Calculations on TiO2-II (Pbcn) (-1% biaxial strain in the (001) plane) with r²SCAN yield a lowest optical phonon at the zone centre (negative if imaginary) of 153.2 cm⁻¹, a mean electronic relative permittivity of 6.725 and a long-wavelength refractive index (mean over directions) of 2.593. When unstrained TiO2 (phase not stated) is measured, the refractive index is 2.72 (powder, at 589 nm, pigment). When unstrained TiO2 (rutile, P42/mnm) is measured, the electronic permittivity is 7.37 (weighted mean over directions).

Calculations on TaNb5Ru2 (I4/mmm) with GGA-PBEsol yield a lowest optical phonon at the zone centre (negative if imaginary) of 112.7 cm⁻¹.